DFT results

compound; symmetry; case; functional; remark; distance from V to O (the 3 nearest O) [Å]; stretching force constant between V and O (the 3 nearest O) [eV/Å²]; distance from V to O (the 4th nearest O) [Å]; stretching force constant between V and O (the 4th nearest O) [eV/Å²]; distance from V to O (the 5th nearest O) [Å]; stretching force constant between V and O (the 5th nearest O) [eV/Å²]
ZnInGaO4; R3m; vanadium substitutional on Zn, ordered model, charge +3; HSE06; its small supercell probably lowers the symmetry; 1.73; 23.5; 1.76; 17.7; 2.47; -3.2